Compound; Space group; Case; Theory; Result
orthorhombic TaVO5 (100) surface; No. 31; 9.4 Å thick; DFT-PBE; γ_surf 0.55 J/m^2
rhombohedral Li2FeNi3O8; No. 166; -; MACE-MPA-0 (machine-learned potential); atomic volume 9.8 Å3/atom